According to DFT-r2SCAN, the (10-11) symmetric tilt boundary of hcp ruthenium with tilt axis [1-210] (pulled along its normal at 0 K with the lateral lattice held, 28-site bicrystal 2.7 Å across at its narrowest with boundaries 14 Å apart, 450 eV cutoff, strain counted from the clean bicrystal's length, tension positive) has a normal stress (at 0% strain) of 0.0 GPa, a normal stress (at 3% strain) of 15.8 GPa, a normal stress (at 6% strain) of 27.7 GPa, a normal stress (at 9% strain) of 35.8 GPa, a normal stress (at 12% strain) of 39.4 GPa and a normal stress (at 13.5% strain) of 40.4 GPa. According to RPBE, a perfect crystal of fcc Cu (pulled normal to (117) at 0 K with the lateral lattice held and no shear, in its smallest cell, which allows no slip, tension positive) has a normal stress (at 0% strain) of -0.1 GPa, a normal stress (at 3% strain) of 4.1 GPa, a normal stress (at 6% strain) of 7.7 GPa, a normal stress (at 9% strain) of 10.8 GPa, a normal stress (at 12% strain) of 13.2 GPa and a normal stress (at 15% strain) of 15.2 GPa. At the DFT-r2SCAN level, Pb substituting for Al at the Σ9 (221)[1-10] symmetric tilt grain boundary in fcc Al (one Pb atom per 0.48 nm² of boundary, pulled along its normal at 0 K with the lateral lattice held, 80-site bicrystal 5.6 Å across at its narrowest with boundaries 14 Å apart, strain counted from the clean bicrystal's length, tension positive) (remark: a rearranged structure's, as it has already given way in part) shows a normal stress (at 19.5% strain) of 4.8 GPa. At the DFT-r2SCAN level, fcc Au with K in place of Au at its Σ7 (321)[-111] symmetric tilt grain boundary (one K atom per 0.32 nm² of boundary, pulled along its normal at 0 K with the lateral lattice held, 44-site bicrystal 5.1 Å across at its narrowest with boundaries 12 Å apart, strain counted from the clean bicrystal's length, tension positive) shows a normal stress (at 0% strain) of -4.1 GPa, a normal stress (at 3% strain) of 0.4 GPa, a normal stress (at 6% strain) of 1.3 GPa, a normal stress (at 9% strain) of 1.7 GPa, a normal stress (at 12% strain) of 3.8 GPa and a normal stress (at 15% strain) of 5.7 GPa. According to RPBE, a perfect crystal of CsCl-type NiAl (pulled normal to (112) at 0 K with the lateral lattice held and no shear, in its smallest cell, which allows no slip, tension positive) has a normal stress (at 0% strain) of 0.1 GPa, a normal stress (at 3% strain) of 7.4 GPa, a normal stress (at 6% strain) of 12.8 GPa, a normal stress (at 9% strain) of 16.7 GPa, a normal stress (at 12% strain) of 19.5 GPa and a normal stress (at 15% strain) of 21.4 GPa.